Computed values

CH3Cl adsorbed on Al/Rh-terminated RhAl(110); detailed balance with unit sticking on rev-vdW-DF2 (remark: this method missed its lab check on binding energies); log10 of the rate constant for desorption in s⁻¹ at 200 °C: 10.6; log10 of the rate constant for desorption in s⁻¹ at 300 °C: 11.3; log10 of the rate constant for desorption in s⁻¹ at 400 °C: 11.7
[CH3][N]1[SiH]2[N]([CH3])[C]12[CH3] adsorbed on Ir(111); detailed balance with unit sticking on RPBE//rev-vdW-DF2 (remark: the same calculation in rev-vdW-DF2 missed its lab check on binding energies; a pose with a barely broken bond is lower; some starts fell apart, so it may be short-lived); log10 of the rate constant for desorption in s⁻¹ at 200 °C: 0.5; log10 of the rate constant for desorption in s⁻¹ at 300 °C: 4.2; log10 of the rate constant for desorption in s⁻¹ at 400 °C: 6.7
Al(CH<sub>3</sub>)<sub>2</sub>F on Al-terminated Al<sub>3</sub>Ti(110); detailed balance with unit sticking on rev-vdW-DF2 (remark: this method missed its lab check on binding energies; some starts fell apart, so it may be short-lived); log10 of the rate constant for desorption in s⁻¹ at 200 °C: 4.0; log10 of the rate constant for desorption in s⁻¹ at 300 °C: 6.3; log10 of the rate constant for desorption in s⁻¹ at 400 °C: 7.9
adsorbed SiH<sub>2</sub>I<sub>2</sub> on Si–Ti-terminated C54-TiSi<sub>2</sub>(131) (lattice constants ordered a < b < c); detailed balance with unit sticking on r²SCAN+rVV10//rev-vdW-DF2 (remark: the same calculation in rev-vdW-DF2 missed its lab check on binding energies; an adsorbate has partly split; some starts fell apart, so it may be short-lived); log10 of the rate constant for desorption in s⁻¹ at 200 °C: -6.3; log10 of the rate constant for desorption in s⁻¹ at 300 °C: -2.3; log10 of the rate constant for desorption in s⁻¹ at 400 °C: 0.5
SiH<sub>3</sub>N(CH<sub>3</sub>)<sub>2</sub>* on W(110); detailed balance with unit sticking on optB88-vdW//rev-vdW-DF2 (remark: the same calculation in rev-vdW-DF2 missed its lab check on binding energies); log10 of the rate constant for desorption in s⁻¹ at 200 °C: -13.6; log10 of the rate constant for desorption in s⁻¹ at 300 °C: -7.9; log10 of the rate constant for desorption in s⁻¹ at 400 °C: -4.0
tmeda adsorbed on Co/Si-terminated CoSi(100), tmeda: tetramethylethylenediamine; detailed balance with unit sticking on rev-vdW-DF2 (remark: this method missed its lab check on binding energies); log10 of the rate constant for desorption in s⁻¹ at 200 °C: -0.6; log10 of the rate constant for desorption in s⁻¹ at 300 °C: 2.9; log10 of the rate constant for desorption in s⁻¹ at 400 °C: 5.3
[CH3][N]1[SiH]2[N]([CH3])[C]12[CH3] adsorbed on Co(0001); detailed balance with unit sticking on rev-vdW-DF2 (remark: this method missed its lab check on binding energies; some starts fell apart, so it may be short-lived); log10 of the rate constant for desorption in s⁻¹ at 200 °C: -18.1; log10 of the rate constant for desorption in s⁻¹ at 300 °C: -11.9; log10 of the rate constant for desorption in s⁻¹ at 400 °C: -7.6
cyclic C(CHCH<sub>3</sub>)CHCHCHCH adsorbed on Si-terminated CoSi<sub>2</sub>(111); detailed balance with unit sticking on r²SCAN+rVV10//rev-vdW-DF2 (remark: the same calculation in rev-vdW-DF2 missed its lab check on binding energies); log10 of the rate constant for desorption in s⁻¹ at 200 °C: -2.5; log10 of the rate constant for desorption in s⁻¹ at 300 °C: 1.2; log10 of the rate constant for desorption in s⁻¹ at 400 °C: 3.7
cyclo-CH(CH<sub>2</sub>CH<sub>3</sub>)CH<sub>2</sub>CH<sub>2</sub>CH<sub>2</sub>CH<sub>2</sub> adsorbed on the Al/Co-terminated CoAl(110) surface; detailed balance with unit sticking on rev-vdW-DF2 (remark: this method missed its lab check on binding energies); log10 of the rate constant for desorption in s⁻¹ at 200 °C: 9.5; log10 of the rate constant for desorption in s⁻¹ at 300 °C: 10.8; log10 of the rate constant for desorption in s⁻¹ at 400 °C: 11.7
Zn adatom on Mo(110); detailed balance with unit sticking on rev-vdW-DF2 (remark: this method missed its lab check on binding energies); log10 of the rate constant for desorption in s⁻¹ at 200 °C: -1.7; log10 of the rate constant for desorption in s⁻¹ at 300 °C: 1.0; log10 of the rate constant for desorption in s⁻¹ at 400 °C: 2.9
HCN on Si-terminated Mo<sub>3</sub>Si(110); detailed balance with unit sticking on RPBE//rev-vdW-DF2 (remark: the same calculation in rev-vdW-DF2 missed its lab check on binding energies); log10 of the rate constant for desorption in s⁻¹ at 200 °C: 10.7; log10 of the rate constant for desorption in s⁻¹ at 300 °C: 11.9; log10 of the rate constant for desorption in s⁻¹ at 400 °C: 12.7
AlI<sub>3</sub> on Al-terminated Al<sub>3</sub>Ta(110); detailed balance with unit sticking on r²SCAN+rVV10//rev-vdW-DF2 (remark: the same calculation in rev-vdW-DF2 missed its lab check on binding energies); log10 of the rate constant for desorption in s⁻¹ at 200 °C: -11.3; log10 of the rate constant for desorption in s⁻¹ at 300 °C: -6.4; log10 of the rate constant for desorption in s⁻¹ at 400 °C: -3.0
Hf(N(CH<sub>3</sub>)<sub>2</sub>)4/HfN(100) (Hf/N-terminated); detailed balance with unit sticking on rev-vdW-DF2 (remark: this method missed its lab check on binding energies; the program warned about an electronic state); log10 of the rate constant for desorption in s⁻¹ at 200 °C: -9.9; log10 of the rate constant for desorption in s⁻¹ at 300 °C: -4.2; log10 of the rate constant for desorption in s⁻¹ at 400 °C: -0.2
Si-terminated TiSi(210) (lattice constants b < c < a) with adsorbed SiH<sub>3</sub>Cl; detailed balance with unit sticking on rev-vdW-DF2 (remark: this method missed its lab check on binding energies); log10 of the rate constant for desorption in s⁻¹ at 200 °C: 2.0; log10 of the rate constant for desorption in s⁻¹ at 300 °C: 4.6; log10 of the rate constant for desorption in s⁻¹ at 400 °C: 6.4
Al(N(CH3)2)2(CH3) adsorbed on Al-terminated γ-TiAl(110); detailed balance with unit sticking on rev-vdW-DF2 (remark: this method missed its lab check on binding energies); log10 of the rate constant for desorption in s⁻¹ at 200 °C: -6.7; log10 of the rate constant for desorption in s⁻¹ at 300 °C: -1.9; log10 of the rate constant for desorption in s⁻¹ at 400 °C: 1.4
CH2CCHCCH adsorbed on Ni/Si-terminated NiSi(111); detailed balance with unit sticking on RPBE//rev-vdW-DF2 (remark: the same calculation in rev-vdW-DF2 missed its lab check on binding energies); log10 of the rate constant for desorption in s⁻¹ at 200 °C: -12.1; log10 of the rate constant for desorption in s⁻¹ at 300 °C: -6.5; log10 of the rate constant for desorption in s⁻¹ at 400 °C: -2.6